DFT results

compound; symmetry; case; theory; remark; surface energy [J/m²]
CeRuAsO; P4/nmm; (101) surface, 10.8 Å film; PBEsol+SOC; -; 1.64
tetragonal Ir₂PdSi₂(100) surface; P4/mbm; slab thickness = 14.0 Å; r2SCAN; -; 2.20
TaVCrC2; R3m; (11-20) surface, 4.5 Å film; r2SCAN; -; 3.21
monoclinic Mg₂Zn₂Se₃Te(010) surface; Cm; slab thickness = 6.3 Å; PBEsol; -; 0.44
BaAu4As2; C2/m; (100) surface, 4.0 Å film; PET-OMat-S (machine-learned potential); -; 0.51
orthorhombic Ti₄Al(100) surface; Imma; slab thickness = 4.4 Å; r2SCAN+D3(BJ); -; 2.35
rhombohedral TaNb₂WC₄(11-20) surface; R3m; slab thickness = 7.8 Å; r2SCAN; -; 3.08
monoclinic ordered Ge₀.₅Si₀.₅O₂(001) surface; P2₁/c; slab thickness = 4.7 Å; SevenNet-l3i5+D3(BJ) (machine-learned potential); -; 1.23
monoclinic Sc₅SnTe₅(100) surface; C2/m; slab thickness = 12.2 Å; BEEF-vdW; doubtful: it includes the strain energy of another functional's geometry; 0.93
Sr3PdSn3Bi2; P-62m; (10-10) surface, 7.1 Å film; BEEF-vdW; doubtful: it includes the strain energy of another functional's geometry; 0.38
triclinic Mo₂RuTe₄(100) surface; P-1; slab thickness = 13.8 Å; r2SCAN; -; 0.24
Zn2SeTe; Cm; (010) surface, 6.2 Å film; LDA; doubtful: it includes the strain energy of another functional's geometry; 0.46